Calculated properties

We ran DFT-r2SCAN on NaLiSe in P4/nmm (remark: doubtful) and found that its m_h* (harmonic average over directions) is 0.664 m0.
We ran DFT-r2SCAN on K2LiF3 in C2/c (remark: doubtful) and found that its m_h* (harmonic average over directions) is 2.603 m0.
When PoCl in C2/m is calculated with r2SCAN+rVV10, the m_h* (harmonic average over directions) is 0.846 m0.
When CdGaAsSe in R3m is calculated with DFT (LDA) (remark: doubtful: the gap is so narrow that the bands may be inverted), the m_h* (harmonic average over directions) is 0.049 m0.
We ran DFT-PBEsol on Sc2LuAlO6 in R-3 (remark: doubtful) and found that its m_h* (harmonic average over directions) is 1.295 m0.
When RbNaCdSe2 in I-4m2 is calculated with TPSS, the m_h* (harmonic average over directions) is 0.586 m0.
When LaBiO2Cl2 in P4mm is calculated with r2SCAN-L (remark: doubtful), the m_h* (harmonic average over directions) is 1.874 m0.
When Al7PAs6 in R3m is calculated with DFT-PBEsol, the m_h* (harmonic average over directions) is 0.260 m0, the shear modulus (VRH average) is 40.42 GPa, the E_Hill is 102.6 GPa, the elastic stiffness constant C11 is 136.0 GPa and the elastic stiffness constant C12 is 47.52 GPa.
When InAlMo2O8 in P-3m1 is calculated with vdW-DF2 (remark: doubtful), the m_h* (harmonic average over directions) is 2.232 m0.
When Ca2PtH4 in I4/mmm is calculated with DFT-PBEsol (remark: doubtful: the gap is so narrow that the bands may be inverted), the m_h* (harmonic average over directions) is 0.349 m0.
We ran DFT-r2SCAN on Pb2SnSTe2 in P3m1 (remark: doubtful) and found that its m_h* (harmonic average over directions) is 0.175 m0.
When Sc2AlInO6 in P2_1/c is calculated with r2SCAN+D3(BJ) (remark: doubtful), the m_h* (harmonic average over directions) is 2.608 m0.
When Cs3SO4Cl in P-43m is calculated with vdW-DF2 (remark: doubtful), the m_h* (harmonic average over directions) is 4.088 m0.
We ran LMBJ on KLi2Sb in Amm2 (remark: doubtful) and found that its m_h* (harmonic average over directions) is 0.523 m0.
We ran SOGGA11 on Fr2YInI6 in Fm-3m (remark: doubtful) and found that its m_h* (harmonic average over directions) is 2.836 m0.
When Ba3CaBe2N4 in Amm2 is calculated with DFT-PBEsol, the m_h* (harmonic average over directions) is 0.703 m0 and the highest Γ-point phonon frequency of the simulation cell is 1222 cm⁻¹.
We ran OFR2 on KRhTe2 in P-3m1 and found that its m_h* (harmonic average over directions) is 0.693 m0.
We ran DFT-PBEsol on YSc3In2N6 in P2/m and found that its m_h* (harmonic average over directions) is 0.345 m0, its shear modulus (VRH average) is 122.8 GPa, its E_Hill is 303.0 GPa, its Poisson's ratio ν_H in the Hill approximation is 0.234 and its v_L (polycrystal) is 7.604 km/s.
When Cs2SnH6 in Fm-3m is calculated with DFT-PBEsol, the m_h* (harmonic average over directions) is 1.195 m0, the shear modulus (VRH average) is 7.37 GPa, the E_Hill is 18.94 GPa, the elastic stiffness constant C11 is 23.50 GPa and the elastic stiffness constant C12 is 10.34 GPa.
When PN2Br5 in P1 is calculated with rev-vdW-DF2, the m_h* (harmonic average over directions) is 3.134 m0.
When AlPS4 (aluminum thiophosphate) in I-4 is calculated with DFT (LDA) (remark: doubtful), the m_h* (harmonic average over directions) is 0.968 m0.
We ran rVV10 on BaBi2S4 in R-3m and found that its m_h* (harmonic average over directions) is 0.560 m0, its shear modulus (VRH average) is 21.46 GPa, its E_Hill is 54.58 GPa, its elastic stiffness constant C11 is 81.32 GPa and its elastic stiffness constant C12 is 25.96 GPa.
When LaScO3 (lanthanum scandate) in P2_1/m is calculated with DFT-PBEsol (remark: doubtful), the m_h* (harmonic average over directions) is 2.281 m0.
When BaMgS2O8 in P-3m1 is calculated with DFT-PBEsol (remark: doubtful), the m_h* (harmonic average over directions) is 2.173 m0.
We ran DFT (LDA) on Ag2SnPbBr6 in Cm and found that its m_h* (harmonic average over directions) is 0.805 m0.
When Mg2Zn3S2Te3 in Imm2 is calculated with r2SCAN+D3(BJ)-ATM, the m_h* (harmonic average over directions) is 0.468 m0.
When SrMgSe4 in I222 is calculated with r2SCAN+D3(BJ)-ATM, the m_h* (harmonic average over directions) is 0.666 m0.
When Cd2Sc2O5 in R3m is calculated with DFT-r2SCAN, the m_h* (harmonic average over directions) is 0.964 m0.
We ran r2SCAN+D3(BJ)-ATM on LaPtSbO6 in P312 (remark: doubtful) and found that its m_h* (harmonic average over directions) is 2.207 m0.
When Na2S5 in C2/m is calculated with DFT-PBEsol, the m_h* (harmonic average over directions) is 0.458 m0, the shear modulus (VRH average) is 10.81 GPa, the E_Hill is 28.84 GPa, the Poisson's ratio ν_H in the Hill approximation is 0.333 and the v_L (polycrystal) is 4.222 km/s.
When Mg3Zn3S2Te4 in P1 is calculated with DFT-r2SCAN (remark: doubtful), the m_h* (harmonic average over directions) is 0.650 m0.
When GeBiSe3 in P-31m is calculated with r2SCAN+D3(BJ), the m_h* (harmonic average over directions) is 0.417 m0 and the highest Γ-point phonon frequency of the simulation cell is 323.8 cm⁻¹.